{"formula": "4H-SiC", "case": "gold incorporated on the silicon sublattice, 4H polytype, charge -1, spin 1, on the hexagonal site of Si, about Cs symmetry, nucleus: Si with 4 C at 1.81 to 1.90 Å, 3.06 Å from the atom with the most spin, mean of 3 alike", "xc": "DFT-HSE06", "remark": "the ground state is unsure; the isotropic part lacks core polarization", "²⁹Si isotropic hf coupling (A_xx + A_yy + A_zz)/3 [MHz]": -7.22, "²⁹Si anisotropic hyperfine parameter b (with A∥ = a + 2b) [MHz]": -0.66}
{"formula": "ordered Hf0.5Zr0.5O2", "sg": "Pc", "case": "aluminum incorporated on the zirconium sublattice adjacent to silicon incorporated on the hafnium sublattice, polar orthorhombic phase, Hf and Zr in alternate (001) planes, charge 0, spin 1/2, about C1 symmetry, nucleus: Si with 6 O at 1.74 to 1.86 Å, part of the defect, 1.79 Å from the atom with the most spin", "xc": "DFT-HSE06", "remark": "a lower, rearranged state exists; the isotropic part lacks core polarization", "²⁹Si isotropic hf coupling (A_xx + A_yy + A_zz)/3 [MHz]": 31.3, "²⁹Si anisotropic hyperfine parameter b (with A∥ = a + 2b) [MHz]": -0.58}
{"formula": "Si", "case": "substitutional bismuth, charge 0, spin 1/2, about Td symmetry, nucleus: Si with 3 Si at 2.33 Å and 1 Bi at 2.63 Å, with the most spin, mean of 4 alike", "xc": "DFT-HSE06", "remark": "the cell is far too small for this state; the isotropic part lacks core polarization", "²⁹Si isotropic hf coupling (A_xx + A_yy + A_zz)/3 [MHz]": -4.15, "²⁹Si anisotropic hyperfine parameter b (with A∥ = a + 2b) [MHz]": -5.24}
{"formula": "Si2N2O", "sg": "Cmc2_1", "case": "fluorine incorporated on the oxygen sublattice adjacent to a nitrogen antisite on the oxygen site, charge +1, spin 1/2, about Cs symmetry, nucleus: Si with 3 N at 1.68 Å and 1 F at 1.78 Å, 3.17 Å from the atom with the most spin, mean of 2 alike", "xc": "DFT-HSE06", "remark": "the isotropic part lacks core polarization", "²⁹Si isotropic hf coupling (A_xx + A_yy + A_zz)/3 [MHz]": 1.72, "²⁹Si anisotropic hyperfine parameter b (with A∥ = a + 2b) [MHz]": -0.38}
{"formula": "beta-Si3N4", "case": "rhenium incorporated on the silicon sublattice, charge +1, spin 1, about Cs symmetry, nucleus: Si with 4 N at 1.71 to 1.76 Å, 2.93 Å from the atom with the most spin", "xc": "DD-PBE0 on HSE06 geometries", "remark": "the isotropic part lacks core polarization", "²⁹Si isotropic hf coupling (A_xx + A_yy + A_zz)/3 [MHz]": -21.2, "²⁹Si anisotropic hyperfine parameter b (with A∥ = a + 2b) [MHz]": -1.36}
{"formula": "zinc-blende Si0.5Ge0.5", "case": "interstitial manganese atom, an ordered alloy, charge 0, spin 3/2, about C3v symmetry, nucleus: Si with 4 Ge at 2.38 to 2.40 Å, 4.64 Å from the atom with the most spin, mean of 3 alike", "xc": "DD-PBE0 on HSE06 geometries", "remark": "the ground state is unsure; the isotropic part lacks core polarization", "²⁹Si isotropic hf coupling (A_xx + A_yy + A_zz)/3 [MHz]": -4.49, "²⁹Si anisotropic hyperfine parameter b (with A∥ = a + 2b) [MHz]": -0.40}
{"formula": "alpha-quartz SiO2", "case": "magnesium incorporated on the silicon sublattice adjacent to magnesium incorporated on the silicon sublattice, charge -1, spin 1/2, about C1 symmetry, nucleus: Si with 4 O at 1.60 to 1.70 Å, 2.63 Å from the atom with the most spin", "xc": "r²SCAN on HSE06 geometries", "remark": "the isotropic part lacks core polarization", "²⁹Si isotropic hf coupling (A_xx + A_yy + A_zz)/3 [MHz]": 11.9, "²⁹Si anisotropic hyperfine parameter b (with A∥ = a + 2b) [MHz]": -0.64}